Compound  Symmetry  Functional  Result
rhombohedral NaIn₂UBr₆  R3  r²SCAN+U  electron density-of-states effective mass 2.1 mₑ; electron effective density of states (Nc) at 300 K 7.7e+19 per cm³; energy distance to the next-lowest conduction band with the same spin orientation 0.13 eV; energy offset to the CBM of the other spin channel 0.11 eV; DOS effective mass m*_DOS (holes) 17 mₑ; NV (300 K) 1.7e+21 per cm³
monoclinic LiMn(AsO₄)(CO₃)  P2₁  r²SCAN+U  electron density-of-states effective mass 5.2 mₑ; electron effective density of states (Nc) at 300 K 3e+20 per cm³; energy distance to the next-lowest conduction band with the same spin orientation 0.30 eV; hole effective mass mh* 9.2 mₑ; DOS effective mass m*_DOS (holes) 13 mₑ; NV (300 K) 1.2e+21 per cm³
fergusonite LuNbO₄  C2/c  r²SCAN  electron density-of-states effective mass 4.1 mₑ; electron effective density of states (Nc) at 300 K 2.1e+20 per cm³; energy of the next conduction band above the lowest one 0.00 eV; hole effective mass mh* 2.4 mₑ; DOS effective mass m*_DOS (holes) 3.1 mₑ; NV (300 K) 1.4e+20 per cm³
orthorhombic ordered Mg₀.₅Zn₀.₅S  Pmc2₁  r²SCAN  electron density-of-states effective mass 0.25 mₑ; electron effective density of states (Nc) at 300 K 3.1e+18 per cm³; energy of the next conduction band above the lowest one 0.82 eV; hole effective mass mh* 1.7 mₑ; DOS effective mass m*_DOS (holes) 3.1 mₑ; NV (300 K) 1.4e+20 per cm³
orthorhombic CsKSnO₃  Cmcm  r²SCAN  electron density-of-states effective mass 0.43 mₑ; electron effective density of states (Nc) at 300 K 7.2e+18 per cm³; energy of the next conduction band above the lowest one 2.49 eV; hole effective mass mh* 2.4 mₑ; DOS effective mass m*_DOS (holes) 7.3 mₑ; NV (300 K) 4.9e+20 per cm³
tetragonal BaLa₂S₄  I4̄2d  r²SCAN+rVV10  electron density-of-states effective mass 0.77 mₑ; electron effective density of states (Nc) at 300 K 1.7e+19 per cm³; energy of the next conduction band above the lowest one 0.02 eV; hole effective mass mh* 1.2 mₑ; DOS effective mass m*_DOS (holes) 2.8 mₑ; NV (300 K) 1.2e+20 per cm³
Fr2KEuBr6  Fm-3m  r²SCAN+rVV10  electron density-of-states effective mass 2.4 mₑ; electron effective density of states (Nc) at 300 K 9.4e+19 per cm³; energy distance to the next-lowest conduction band with the same spin orientation 4.60 eV; energy offset to the CBM of the other spin channel 4.23 eV; hole effective mass mh* 3.0 mₑ; DOS effective mass m*_DOS (holes) 2.6 mₑ
triclinic SrRuF₆  P1̄  r²SCAN  electron density-of-states effective mass 3.5 mₑ; electron effective density of states (Nc) at 300 K 1.6e+20 per cm³; energy distance to the next-lowest conduction band with the same spin orientation 0.09 eV; energy offset to the CBM of the other spin channel 1.87 eV; hole effective mass mh* 31 mₑ; DOS effective mass m*_DOS (holes) 15 mₑ